{"compound": "atomic N adsorbed on bare cubic TaN(100), distorted", "system": "0.65/nm² coverage", "method": "vdW-DF2", "remark": "may include a relaxation of the slab itself; the thin slab distorts; the surface is metastable, as it has a lower form; a bond of the surface opens", "length of the shortest adsorbate-to-surface N-Ta bond [angstrom]": 1.74}
{"compound": "an adatom of Y on free-standing monolayer InSe", "method": "hybrid DFT (HSE06)", "remark": "a charge is only barely stable; such values missed their lab check", "(+2/+1) CTL above the VBM [eV]": 0.10, "(+2/+1) CTL below the CBM [eV]": 2.17, "vacuum-aligned ε(+2/+1) [eV]": -6.34}
{"compound": "wurtzite Al0.75Sc0.25N doped with 12.5% La on the cation sites", "system": "zero pressure, one Al30Sc12La6N48 SQS, single-domain state", "method": "DFT (PBEsol)", "remark": "not checked against measurements", "e33 [C m⁻²]": 2.36, "e31 [C m⁻²]": -0.76, "e15 [C m⁻²]": -0.47, "e31,f [C m⁻²]": -2.12}
{"compound": "β-Si3N4(0001) with 6.0 NH2 and 6.0 NH per nm²", "system": "Br atom (bonded to Ti; accepting 2 H bonds from N; one of 4 alike) of intact adsorbed TiBr4, coverage 0.67 per nm²", "method": "r²SCAN ΔSCF on r²SCAN+rVV10 geometries", "remark": "its lab check passed, but had no case like this; less sure, as electrons probably drifted into a level that the hole pulls down", "Br 3d5/2 binding energy (referenced to the vacuum level of the adsorbate-free surface, calibrated to one measured line) [eV]": 72.88}
{"compound": "m-HfO2", "system": "oxygen vacancy, charge -2, spin 1, on the O site with 4 Hf at a mean 2.20 Å, about C1 symmetry, nucleus: Hf with 7 O at 2.06 to 2.24 Å, 3.42 Å from the atom with the most spin", "method": "r²SCAN on HSE06 geometries", "remark": "the ground state is unsure", "N↑ − N↓ in the atom's Voronoi cell [electrons]": 0.024}
{"compound": "SiClBr⁻(g) → SiCl⁻(g) + Br(g)", "method": "ωB97M-V//ωB97X-D3(BJ)", "remark": "not checked against measurements", "dissociation energy at 0 K [eV]": 3.85}
{"compound": "a-InGaZnO (In:Ga:Zn = 10:1:1)", "system": "O atom (of a hydroxyl; neighbours In at 2.11 Å (which has 6 O), In at 2.14 Å (6 O); H at 0.983 Å; 0.98 Å from the defect) at interstitial H (charge -1; as a hydroxyl; nearest metals In at 2.6 Å, Ga at 2.7 Å, In at 2.7 Å, In at 3.1 Å and Zn at 3.2 Å)", "method": "HSE06 on r²SCAN geometries", "remark": "such values missed their lab check; a learned potential made the glass; metals trap two of the electrons, and in HSE06 such forms are almost never as stable as charge +1; includes a lasting rearrangement of the glass", "¹⁷O C_Q [MHz]": -6.02, "η (EFG)": 0.79}
{"compound": "one Zn atom on free-standing monolayer 1H-MoSe2 with two neighbouring empty Se columns", "system": "where it lands", "method": "r²SCAN+rVV10", "remark": "this method missed its lab check", "perpendicular distance from the mid-plane of the sheet [angstrom]": 1.23}
{"compound": "TaC", "space_group": "Fm-3m", "system": "Ti migration by the vacancy mechanism, on Ta's site, paired with a vacancy of Ta", "method": "RPBE on r²SCAN geometries", "remark": "not checked against measurements; activation energies built on it missed their lab check", "3D migration barrier [eV]": 5.21, "highest transition-state energy among the impurity hops, referenced to the ground-state impurity–vacancy complex [eV]": 4.37}
{"compound": "IrAl", "space_group": "Pm-3m", "system": "Ru_Ir at the (110) APB, shift vector 1/2[1-11], laterally offset from the ideal fault structure", "method": "DFT (r2SCAN)", "QTAIM charge of Ru in the site adjacent to the fault plane [e]": -1.97, "distance between ruthenium and its closest atom, for Ru on the site nearest the fault plane [angstrom]": 2.536, "Bader charge of Ru far from the fault [e]": -1.91, "shortest bond length of Ru in the bulk-like region away from the fault [angstrom]": 2.565, "defect relaxation volume away from the fault, in the bulk-like region [Å3]": -1.3}
{"compound": "CH3O* → HCHO* + H* on Al/Rh-terminated RhAl(110)", "method": "harmonic transition-state theory on r²SCAN+rVV10//rev-vdW-DF2", "remark": "the same calculation in rev-vdW-DF2 missed its lab check on barriers", "log10 k_fwd (s⁻¹) at 200 °C": 3.8, "log10 k_fwd (s⁻¹) at 300 °C": 5.3, "log10 k_fwd (s⁻¹) at 400 °C": 6.4, "300 °C reverse rate constant per site at unit coverages, log10(k/s⁻¹)": 7.4}
{"compound": "Si2N2O", "space_group": "Cmc21", "system": "Al on Si's site, charge +1, spin 1, about C1 symmetry, nucleus: Si with 1 O at 1.60 Å and 3 N at 1.70 to 1.77 Å, 1.77 Å from the atom with the most spin, mean of 2 alike", "method": "DD-PBE0 on HSE06 geometries", "N↑ − N↓ in the atom's Voronoi cell [electrons]": -0.004}